## Ar at the Mo(110)/bcc Ta(110) coincidence interface, one solute atom per 0.63 nm², matched at 9:8 surface cells, rotated by 19.5°, Ta strained by 1.1% and 1.1%
DFT-r2SCAN results
remark: not checked against measurements; an idealized interface, with no sites tried inside the Ta; an atom of the conductor has entered the other material
segregation energy from a substitutional site in bulk Mo (negative if bound) (most stable site): -1.36 eV

## interstitial-type O defect near the interface of a monoclinic HfO$_{2}$(001) layer on non-crystalline SiO$_{2}$, 2.2 Å into the monoclinic HfO2 from interface 1, bonded to 2 Hf + 1 O at charge +2, bonded to 2 Hf + 1 Si at charge -2
DFT-HSE06 results
remark: one site in one model; the defect moves or rebonds away from this site; not converged with the cell's size; its depth differs with its charge; this method missed its lab check
effective correlation energy U (charge +1): 0.78 eV
effective correlation energy U (charge 0): 0.38 eV
effective correlation energy U (charge -1): -0.66 eV

## bare Al(111), ordered monolayer of the carboxylic acid C11H5F17O2 (R-COOH → RCOO* + ½ H2, R = 1H,1H,2H,2H-perfluorodecyl)
optB88-vdW on rev-vdW-DF2 geometries results
remark: this kind of calculation missed its lab check
packing density with the lowest energy per molecule (out of 2.42, 2.9 and 3.63): 2.90 molecules/nm²

## amorphous oxide of Ga and Zn in the atomic ratio 5:1, Ga atom (bonded to 4 O; 3.89 Å from the defect) at an O vacancy holding one H (charge -1; as H on metal; the missing O was bonded to 2 Ga and 1 Zn; nearest metals Ga at 1.6 Å, Ga at 1.6 Å, Zn at 2.3 Å, Ga at 2.9 Å and Ga at 3.1 Å)
DFT-r2SCAN results
remark: not checked against measurements; a learned potential made the glass; metals trap two of the electrons; without the cell's charged background, about 0.2 eV higher per unit of positive charge; with the core hole its sign may differ
initial-state Ga 1s binding-energy shift (relative to its element's mean in the defect-free film): 0.10 eV
initial-state Ga 1s binding-energy shift (relative to the same atom without the defect): 0.00 eV

## dissociation of adsorbed Co(CO)$_{2}$ into adsorbed Co(CO) and CO on mixed Al/Co-terminated CoAl(110) precovered with 13.2 aluminum atoms per nm², 0.91 nm² cell
r²SCAN+rVV10//rev-vdW-DF2 results
remark: the same calculation in rev-vdW-DF2 missed its lab check on clean surfaces' barriers; the slab's lower magnetic state isn't used
activation barrier from the adsorbed reactant: 0.63 eV
reverse activation barrier from the separately adsorbed products: 1.24 eV

## gaseous VCl3(NHtBu), name: (tert-butylamido)trichlorovanadium
binary-encounter-Bethe (BEB) theory on Hartree-Fock orbitals with an ωB97M-V threshold results
remark: not checked against measurements; its ionization threshold is unsure
peak total electron-impact ionization cross section: 23.4 Å²
electron energy at the peak of the ionization cross section: 77 eV

## bare monoclinic ZrO2(-111), C atom (bonded to 2 F and C, and to O of the surface) of intact adsorbed hexafluorobutadiene, coverage 0.75 per nm²
HSE06 ΔSCF on r²SCAN+rVV10 geometries results
remark: not checked against measurements; at best metastable, as a reacted form is lower
core-level C 1s binding-energy shift (relative to C bonded to 2 F and C in gaseous C4F6): -0.09 eV

## homogeneous gas-phase protolytic reaction between Ta(CH$_{3}$)$_{2}$Cl$_{2}$F and HF producing Ta(CH$_{3}$)Cl$_{2}$F$_{2}$ and CH$_{4}$
PBE0-D3(BJ)//ωB97X-D3(BJ) results
remark: the same calculation in ωB97M-V missed its lab check on transition metals' reaction enthalpies
reaction enthalpy at 298 K: -170.9 kJ/mol

## 4H-CSi (P6$_{3}$mc, #186), B-Ga pair (B$_\text{C}$–Ga$_\text{Si}$), 4H polytype, charge -1, spin 1/2, on the hexagonal site of Si and the quasi-cubic site of C, about Cs symmetry, nucleus: C with 3 Si at 1.85 to 1.86 Å and 1 Ga at 1.98 Å, 3.28 Å from the atom with the most spin, mean of 2 alike
DD-PBE0 on HSE06 geometries results
isotropic ¹³C hyperfine coupling a: 9.01 MHz
axial ¹³C hyperfine coupling b (A∥ = a + 2b): 5.93 MHz
net spin on the atom (in its Voronoi cell): 0.054 electrons

## amorphous oxide of Ga and Zn in the atomic ratio 1:2, Zn atom (bonded to 4 O; 2.95 Å from the defect) at interstitial H (charge -1; as a hydroxyl; nearest metals Zn at 2.4 Å, Zn at 2.4 Å, Zn at 2.4 Å, Zn at 2.7 Å and Ga at 2.9 Å)
DFT-r2SCAN results
remark: not checked against measurements; a learned potential made the glass; it may ionize in a larger cell; metals trap two of the electrons, and in HSE06 such forms are almost never as stable as charge +1; includes a lasting rearrangement of the glass; without the cell's charged background, about 0.2 eV higher per unit of positive charge; with the core hole its sign may differ
initial-state Zn 1s binding-energy shift (relative to its element's mean in the defect-free film): -0.49 eV
initial-state Zn 1s binding-energy shift (relative to the same atom without the defect): 0.04 eV

## reaction Rh(cod)(Cp)* → Rh(cod)* + (Cp)* on Rh(111) precovered with 7.6 O per nm², 1.57 nm² cell, cod: 1,5-cyclooctadiene
rev-vdW-DF2 results
remark: this method missed its lab check on clean surfaces' barriers; the layer rearranges into a higher form than its reference, and a lower one may exist; the layer has a lower arrangement that the search missed; the search may have missed a lower arrangement of the layer; the path may rise further; only an estimate, as no saddle converged
activation barrier from the adsorbed reactant: 0.93 eV

## I-covered InP(110) at a coverage of 10.9 I atoms/nm², starting from the clean surface, 1.47 nm² cell
RPBE//r²SCAN+rVV10 results
remark: a rebuilt layer, which a real surface needn't reach; r2SCAN+rVV10 missed its lab check on level shifts
shift of the vacuum level from the unmodified surface (against the potential deep in the slab): 1.15 eV

## amorphous oxide with a metal composition of In:Ga:Zn = 1:4:1, O atom (bonded to 3 Ga; to 3 Ga and 1 Zn without the defect; 1.65 Å from the defect) at interstitial H (charge -1; as a hydroxyl; nearest metals Ga at 2.3 Å, Ga at 2.5 Å, Ga at 2.5 Å, Ga at 2.6 Å and Ga at 2.7 Å)
DFT-r2SCAN results
remark: such values missed their lab check; a learned potential made the glass; it may ionize in a larger cell; metals trap two of the electrons, and in HSE06 such forms are almost never as stable as charge +1
quadrupole coupling C_Q of ¹⁷O: 3.87 MHz
field-gradient asymmetry η: 0.57

## GaN, Rh interstitial defect, charge +2, spin 1/2, about Cs symmetry, nucleus: Rh with 6 N at 2.15 to 2.41 Å and 6 Ga at 2.29 to 2.72 Å, part of the defect and with the most spin
PBEsol on HSE06 geometries results
remark: transition-metal guests' couplings missed their lab check; the orbital term is left out, and may be large
isotropic ¹⁰³Rh hyperfine coupling a: 15.8 MHz
axial ¹⁰³Rh hyperfine coupling b (A∥ = a + 2b): -19.9 MHz

## VF$_{4}$⁺ formation from gas-phase VF$_{5}$ (e⁻ + VF$_{5}$ → VF$_{4}$⁺ + F + 2e⁻)
CCSD(T)//ωB97X-D3(BJ) results
remark: not checked against measurements; some of this molecule's thresholds have a large triples correction
thermochemical threshold energy at 0 K: 13.11 eV

## dissociation of adsorbed SiHCl$_{3}$ into adsorbed SiCl$_{3}$ and H on the F-covered, Si-terminated TaSi$_{2}$(10$\bar{1}$2) surface (15.7 F nm⁻²), 1.53 nm² cell
harmonic transition-state theory on rev-vdW-DF2 results
remark: this method missed its lab check on clean surfaces' barriers; the layer has a lower arrangement that the search missed; the surface itself rearranges; counts from the reactant's rearranged layer; the top may be too high, as its layer is in a higher form than the reactant's; the search may have missed a lower arrangement of the layer; may include a further rebuilding of the surface; may be too fast, as any rise to the separated fragments isn't counted
log10 of the reaction probability per collision from the gas (300 °C, if the layer doesn't block it): -18.3

## amorphous oxide with a metal composition of In:Ga:Zn = 5:1:6, O atom (bonded to 1 In and 3 Zn; 3.04 Å from the defect) at an O vacancy holding one H (charge -1; as H on metal; the missing O was bonded to 3 In and 1 Zn; nearest metals Zn at 1.7 Å, In at 1.9 Å, In at 2.7 Å, Zn at 3.1 Å and In at 3.2 Å)
DFT-r2SCAN results
remark: such values missed their lab check; a learned potential made the glass; metals trap two of the electrons, and in HSE06 such forms are almost never as stable as charge +1
quadrupole coupling C_Q of ¹⁷O: -2.91 MHz
field-gradient asymmetry η: 0.51

## (101)-oriented alpha-cristobalite SiO$_{2}$ with 4.9 Q3 Si-OH surface sites per nm², band of the O-H stretch of OH bonded to Si (one mode per cell) at the reacting site after the step O-H* + SiMe3(NMe2) → O-SiMe3* + HNMe2, 1.6 nm² cell
r²SCAN+rVV10 results
remark: such values missed their lab check in r2SCAN+rVV10; the product may have lower forms
harmonic wavenumber: 3817 cm-1
anharmonic wavenumber (Morse estimate): 3631 cm-1
harmonic wavenumber with D in place of H: 2779 cm-1

## gas-phase dissociative electron attachment e⁻ + Se(OiPr)2 → Se(OiPr) + OiPr⁻
CCSD(T)//ωB97X-D3(BJ) results
remark: not checked against measurements
thermochemical threshold energy at 0 K: 0.78 eV

## amorphous Ga-Zn oxide (Ga:Zn = 2:1), Ga atom (bonded to 4 O; 3.41 Å from the defect) at interstitial H (charge -1; as H on metal; nearest metals Ga at 1.6 Å, Ga at 3.3 Å, Ga at 3.4 Å, Ga at 3.5 Å and Ga at 3.5 Å)
DFT-r2SCAN results
remark: such values missed their lab check; a learned potential made the glass; usually not the lowest form at this charge
quadrupole coupling C_Q of ⁷¹Ga: -24.7 MHz
field-gradient asymmetry η: 0.78

## Zn4SeS3 (P-43m), Co on Zn's site, an ordered alloy
DFT-r2SCAN results
Bader charge of the Co atom (defect charge +1): 1.03 e
Bader charge of the Co atom (defect charge 0): 0.94 e
Bader charge of the Co atom (defect charge -1): 0.62 e

## amorphous oxide of In and Ga in the atomic ratio 1:5, Ga atom (with a share of the trapped electrons; neighbours O at 1.79, 1.91 and 2.03 Å; nearest metal Ga at 2.43 Å; 1.8 Å from the defect) at an O vacancy (charge 0; the missing O was bonded to 1 In and 2 Ga; nearest metals Ga at 1.3 Å, Ga at 1.8 Å, In at 2.4 Å, Ga at 3.3 Å and Ga at 3.6 Å)
DFT-r2SCAN results
remark: not checked against measurements; a learned potential made the glass; with the core hole its sign may differ
initial-state Ga 1s binding-energy shift (relative to its element's mean in the defect-free film): -0.58 eV
initial-state Ga 1s binding-energy shift (relative to the same atom without the defect): -0.13 eV

## atomic O adsorbed on Si-terminated IrSi(011) (axes b < a < c) precovered with 15.3 Si per nm², 1.57 nm² cell
rev-vdW-DF2 results
remark: the layer is metastable
net Bader charge on the adsorbate: -1.62 e
work function change on adsorption: 0.05 eV
highest harmonic wavenumber of the adsorbate: 593 cm-1

## amorphous oxide of Ga and Zn in the atomic ratio 1:5, Ga atom (bonded to 4 O; 3.80 Å from the defect) at an O vacancy (charge 0; the missing O was bonded to 1 Ga and 2 Zn; nearest metals Zn at 1.6 Å, Zn at 1.6 Å, Ga at 1.6 Å, Zn at 3.2 Å and Zn at 3.4 Å)
DFT-r2SCAN results
remark: not checked against measurements; a learned potential made the glass; with the core hole its sign may differ
initial-state Ga 1s binding-energy shift (relative to its element's mean in the defect-free film): 0.09 eV
initial-state Ga 1s binding-energy shift (relative to the same atom without the defect): -0.01 eV